Computed values

HSE06 run on orthorhombic Sc₂Pd₂ZnAu (space group Amm2, no. 38) finished: computed band gap = 0.0 eV
r2SCAN run on orthorhombic ordered Ga₀.₅Al₀.₅N (space group Pmc2₁, no. 26) finished: computed band gap = 3.6 eV